Calculated properties

Crystal  Symmetry  experiment  Method  Shear modulus of elasticity [GPa]  Modulus of elasticity [GPa]
Ba$_{3}$AgCrN$_{3}$  P6$_{3}$/m, no. 176  -  r²SCAN  8  22
Na$_{22}$Ge$_{4}$S$_{9}$  P1, no. 1  -  r²SCAN  11  28
Ag$_{15}$Hg(AsO$_{4}$)(SO$_{4}$)$_{3}$Te$_{4}$  R3, no. 146  -  r²SCAN  17  45
Fe$_{3}$Rh$_{2}$Ga  Immm, no. 71  -  r²SCAN  91  236
Cu$_{3}$Ti$_{2}$Nb$_{2}$O$_{12}$  Pn-3, no. 201  -  r2SCAN+U  113  292
Ac4Sb3F3  R-3m  -  r²SCAN  27  71
In$_{3}$SbAsP  Cm, no. 8  -  r2SCAN+rVV10  28  72
Cu4O4N  P-1  -  r2SCAN+U+rVV10  22  59
NiHf(BO$_{3}$)$_{2}$  R-3, no. 148  -  r²SCAN  87  225
RbKHf6Ti9C12O6  P312  -  GGA-PBEsol  99  246
Sr$_{10}$La$_{2}$Cu$_{3}$O$_{6}$N$_{6}$  Immm, no. 71  -  r²SCAN  48  121
Zr$_{2}$NiSi$_{4}$SbTe  I4mm, no. 107  -  r²SCAN  75  182
radium telluride  Fm-3m, no. 225  -  r2SCAN+rVV10  17  43
Nb$_{2}$CoSi$_{2}$  Immm, no. 71  -  r²SCAN  137  340
Ti$_{2}$PbO  P6$_{3}$/mmc, no. 194  -  r²SCAN  42  114
Mg$_{4}$Zn$_{2}$As$_{2}$Te$_{3}$  R-3m, no. 166  -  r2SCAN+rVV10  32  80
Sr$_{3}$Zr$_{2}$NbN$_{6}$  C2/m, no. 12  -  r2SCAN+rVV10  125  303
SrPbAlTaO$_{6}$  F-43m, no. 216  -  r²SCAN  109  275
LiSmS$_{2}$  C2/m, no. 12  -  r2SCAN+rVV10  33  83
AgCu2NbTe4  P-42m  -  r²SCAN  18  45
low-temperature lithium arsenate  -  -  r2SCAN+rVV10  41  104
YFeB4  Pbam  -  r²SCAN  190  429
Co$_{3}$ZnSn$_{2}$  P6/mmm, no. 191  -  r²SCAN  53  138
Ba3NiC6  P63/m  -  r2SCAN+rVV10  19  51
MgMnTeO$_{6}$  P312, no. 149  -  r2SCAN+U  78  196
monoclinic Na₂CaHfTe₄  No. 10  -  r²SCAN  20  49
Sr$_{3}$Cu$_{2}$Ge$_{3}$  Cmcm, no. 63  -  r²SCAN  29  73
Bi4In2S9  P-3c1  -  r2SCAN+rVV10  21  57
MoNiP8  P-31c  -  r²SCAN  114  271
CdGa32Al3N36  P3m1  -  r²SCAN  106  269
RbHf$_{2}$TaN$_{4}$  P6$_{3}$mc, no. 186  -  r²SCAN  100  250
B-tantalum pentoxide  -  Ta2O5 (phase not stated): shear modulus = 58 GPa (effective C44 of textured sputtered film, surface acoustic waves), Young's modulus = 140 GPa (deposited film)  r2SCAN+rVV10  79  199